Compound	Space group	Functional	Result
La12Ni2Ir5	C2/m	r2SCAN meta-GGA	resistivity–mean free path product along the worst axis 42.3 ×10⁻¹⁶ Ω m²
rhombohedral Ca3Pt8Bi	R3m	r2SCAN meta-GGA	resistivity–mean free path product along the worst axis 23.5 ×10⁻¹⁶ Ω m²
rhombohedral SrPdAgIn	R3m	r2SCAN meta-GGA	resistivity–mean free path product along the worst axis 27.1 ×10⁻¹⁶ Ω m²
BaPd4B	Pnma	r2SCAN meta-GGA	resistivity–mean free path product along the worst axis 60.8 ×10⁻¹⁶ Ω m²
monoclinic MgPd2Ag2	C2/m	r2SCAN meta-GGA	resistivity–mean free path product along the worst axis 11.3 ×10⁻¹⁶ Ω m²
monoclinic YZn11Ge	C2/m	r2SCAN meta-GGA	resistivity–mean free path product along the worst axis 18.1 ×10⁻¹⁶ Ω m²
CeAu4Si2	Cmmm	r2SCAN meta-GGA	resistivity–mean free path product along the worst axis 17.0 ×10⁻¹⁶ Ω m²; charge-current spin polarization Pj -8 %
rhombohedral Cr4PuSe8	R-3m	r2SCAN meta-GGA	resistivity–mean free path product along the worst axis 196 ×10⁻¹⁶ Ω m²; charge-current spin polarization Pj 100 %
orthorhombic Sc6Fe2Ge	Immm	r2SCAN meta-GGA	resistivity–mean free path product along the worst axis 67.5 ×10⁻¹⁶ Ω m²; charge-current spin polarization Pj 26 %
rhombohedral CaCu4Sb2	R-3m	r2SCAN meta-GGA	resistivity–mean free path product along the worst axis 27.7 ×10⁻¹⁶ Ω m²
rhombohedral W2Cr3Ge	R-3m	r2SCAN meta-GGA	resistivity–mean free path product along the worst axis 14.3 ×10⁻¹⁶ Ω m²; charge-current spin polarization Pj 2 %
tetragonal ScMg2Zr	P4mm	r2SCAN meta-GGA	resistivity–mean free path product along the worst axis 63.7 ×10⁻¹⁶ Ω m²
Ba2CuIr3O12	P-1	r2SCAN+U	resistivity–mean free path product along the worst axis 101 ×10⁻¹⁶ Ω m²; charge-current spin polarization Pj -43 %
hexagonal FeNi6Pd	P-6m2	r2SCAN meta-GGA	resistivity–mean free path product along the worst axis 8.77 ×10⁻¹⁶ Ω m²; charge-current spin polarization Pj 58 %
monoclinic Y4CSe	P2/m	r2SCAN meta-GGA	resistivity–mean free path product along the worst axis 77.4 ×10⁻¹⁶ Ω m²
CaPd4Zn2In	R-3m	r2SCAN meta-GGA	resistivity–mean free path product along the worst axis 12.5 ×10⁻¹⁶ Ω m²